DFT results

Formula & Method & Result \\
\hline
Pd5B2 on GaAs(001) & r2SCAN & areal energy density of the interface 0.65 J/m^2 \\
Tl(0001) on NbB(111) (CrB structure) & r2SCAN+rVV10 & work of separation (WoS) 1.64 J/m^2; W$_{ad}$ (capped at 2γ_metal) 0.94 J/m^2; contact angle (CA) 0 degrees; interface spacing 2.33 Å \\